tetragonal XeF2(110)/tetragonal Ba2HfS4(001) heterointerface
functional: r2SCAN+rVV10 with HSE06 band edges
valence band lineup (XeF2 measured from Ba2HfS4): -1.83 eV
conduction band lineup (XeF2 measured from Ba2HfS4): 0.43 eV